## La6GaSn2, (10-10) film, about 7 Å thick (on the ordered crystal's own axes)
LDA results
work function: 3.07 eV

## CoPtNi2 (I-4m2)
PBEsol results
elastic constant C12: 197.1 GPa
elastic constant C13: 194.4 GPa
elastic constant C33: 345.8 GPa
elastic constant C44: 143.6 GPa
largest spin moment on one atom: 1.798 μB
Poisson's ratio (Hill average): 0.302

## AgCu4 (C2/m), (001) surface, 12.4 Å film
PBEsol results
work function: 4.40 eV

## Al2PAs (R-3m)
HSE12s results
density of states within about 0.4 eV of the Fermi level: 0.253 states/eV per atom

## Mo5Se8Te2 (Cm), sheet, 1 layer
HSE06 results
theoretical smallest direct gap: 1.851 eV

## CuAu-ordered CuAlS2
r2SCAN results
lattice constant a: 3.709 Å
lattice constant c: 5.324 Å

## Y2HfGa2 (P4/mbm), (100) surface, 10.9 Å film
HSE06 results
theoretical band gap: 0.00 eV

## TlAlI4 (P21/c), neutral He interstitial, 24-atom cell
revTPSS results
theoretical widest gap near the Fermi level: 3.679 eV
theoretical gap between filled and empty levels: 3.679 eV